Computed values

Al/Ta co-doped tetragonal HfO2 (P42/nmc) with 6.25% Al and 6.25% Ta on the cation sites, epitaxially strained to the (001) plane of the polar phase at -2% biaxial strain, in its own lowest-energy orientation, single Hf28Al2Ta2O64 SQS / r2SCAN+rVV10 (remark: the tetragonal cell is distorted, and is tetragonal only on average) / mean q_B(Al) 2.59 e / mean q_B(Hf) 2.72 e / mean q_B(Ta) 3.04 e / mean q_B(O) -1.37 e
Al-doped tetragonal (P42/nmc) ZrO2 with Al on 6.25% of cation sites and compensating vacancies on 1.56% of O sites, epitaxially strained to the (111) plane of the polar phase at +3% biaxial strain, in its own lowest-energy orientation, single Zr30Al2O63 SQS / r2SCAN+rVV10 (remark: the tetragonal cell is distorted, and is tetragonal only on average) / mean q_B(Al) 2.58 e / mean q_B(Zr) 2.69 e / mean q_B(O) -1.36 e
layered hexagonal phase of Al0.67Sc0.33N with a gadolinium cation fraction of 12.5%, constrained to stay flat, 0 GPa, Al26Sc16Gd6N48 quasirandom supercell, single configuration / r2SCAN+rVV10 / mean q_B(Al) 2.50 e / mean q_B(Sc) 1.88 e / mean q_B(Gd) 1.85 e / mean q_B(N) -2.21 e
AlN in the NaCl (B1) structure containing 12.5% zinc and 12.5% hafnium on the metal sites, 0 GPa, Al36Zn6Hf6N48 quasirandom supercell, single configuration / r2SCAN+rVV10 / mean q_B(Al) 2.53 e / mean q_B(Hf) 2.41 e / mean q_B(Zn) 1.19 e / mean q_B(N) -2.35 e